DFT results

Compound  Space group  System  Functional  Remark  Smallest-magnitude principal value of the ¹⁴N hyperfine tensor [MHz]  Intermediate-magnitude principal value of the ¹⁴N hyperfine tensor [MHz]  ¹⁴N HFC tensor principal value of greatest magnitude [MHz]  Core contribution to A_iso(¹⁴N) [MHz]
Si2N2O  Cmc21  Sn on Si's site, charge -1, spin 1/2, about C1 symmetry, nucleus: N with 2 Si at 1.66 Å and 1 Sn at 2.07 Å, 2.07 Å from the atom with the most spin  DFT-HSE06  this charge is never the stable one  46.4  46.6  69.2  -6.79
beta-Si3N4  -  carbon–oxygen complex (C_{Si}–O_{N}), charge 0, spin 1/2, on the N site with 3 Si at a mean 1.73 Å, about Cs symmetry, nucleus: N with 1 C at 1.44 Å and 2 Si at 1.77 Å, 1.44 Å from the atom with the most spin  DFT-HSE06  -  4.54  -6.97  -7.29  -2.69
wurtzite GaN  -  iron–vacancy complex (Fe_{Ga}–V_{N}), charge +2, spin 2, about Cs symmetry, nucleus: N with 3 Ga at 1.92 to 1.96 Å and 1 Fe at 1.93 Å, 1.93 Å from the atom with the most spin  DFT-HSE06  -  2.52  2.87  4.81  -1.30
4H-SiC  P63mc  N on C's site next to a vacancy of Si, 4H polytype, charge 0, spin 3/2, on the hexagonal site of C and the quasi-cubic site of Si, about Cs symmetry, nucleus: N with 3 Si at 1.78 Å, part of the defect, 3.47 Å from the atom with the most spin  DFT-HSE06  a state with opposed spins is lower; not HSE06's ground state  1.27  1.28  3.58  -0.73
c-BN  -  boron monovacancy, charge -2, spin 1/2, about C3v symmetry, nucleus: N with 3 B at 1.52 Å, with the most spin  DFT-HSE06  -  22.3  22.3  131  -35.7
wurtzite AlN  P63mc, hexagonal  germanium-on-aluminum substitution, charge 0, spin 1/2, about Cs symmetry, nucleus: N with 3 Al at 1.86 to 1.90 Å and 1 Ge at 1.99 Å, 1.99 Å from the atom with the most spin, mean of 2 alike  DFT-HSE06  this charge is never the stable one  73.7  73.8  93.9  -5.43
zircon (ZrSiO4)  -  nitrogen-on-oxygen substitution, charge 0, spin 1/2, about Cs symmetry, nucleus: N with 1 Si at 1.71 Å and 2 Zr at 2.19 to 2.28 Å, part of the defect and with the most spin  DFT-HSE06  -  -16.0  -17.6  98.4  -38.4